DFT results

| Compound | Symmetry | Theory | Calculated band-gap energy [eV] |
|---|---|---|---|
| SiB$_3$N$_4$ | R$\bar{3}$m | HSE | 4.26 |
| V$_3$Ca$_5$O$_{13}$ | P1 | HSE | 3.60 |